Calculations on Zn replacing Al (Zn(Al)) in Al8SbAs7 (F-43m, no. 216) (an ordered alloy, on the 16e site with 3 As + 1 Sb neighbours at a mean 2.49 Å) with r²SCAN yield a Bader charge of the Zn atom (defect charge -1) of 0.53 e. Calculations on a neutral Zn atom on In's site in bare InAs(110) surface (1.57 nm² cell) with r²SCAN+rVV10 yield a Bader charge of the Zn atom (in the top atomic layer) of 0.52 e, a Bader charge of the Zn atom (in the second atomic layer) of 0.56 e, a Bader charge of the Zn atom (in the third atomic layer) of 0.59 e, a Bader charge of the Zn atom (in the fourth atomic layer) of 0.60 e and a Bader charge of the Zn atom (in the sixth atomic layer) of 0.60 e.